First-principles data

compound, space group, functional, result
CuWO3F2, P21/m, DFT-r2SCAN, maximum local spin magnetic moment μ_spin within a sphere 0.74 Bohr magnetons; ΔE (lowest non-altermagnetic order minus lowest altermagnetic order) -1.0 meV per magnetic atom
CrPd3Te8, #12, r²SCAN+rVV10, maximum local spin magnetic moment μ_spin within a sphere 3.01 Bohr magnetons
AuF6Rb2, #12, DFT-r2SCAN, maximum local spin magnetic moment μ_spin within a sphere 0.39 Bohr magnetons
CaCrF5, #15, r²SCAN+U, maximum local spin magnetic moment μ_spin within a sphere 2.37 Bohr magnetons; average spin splitting in the highest 1 eV of occupied states 0.013 eV; avg. spin splitting (CBM to CBM + 1 eV) 0.003 eV